Computed values

Si dangling bond with one O and two C back-bonds close to the interface between a SiO$_{2}$ overlayer and 3C-SiC(001), 0.8 Å into the 3C-SiC from interface 1 by HSE06 (remark: one site in one model) -> net spin moment (charge state +1) 0.00 μB, length of the Si atom's shortest bond, to O (charge state +1) 1.576 Å, intrinsic atomic orbital (IAO) charge of the Si atom (charge state +1) 1.42 e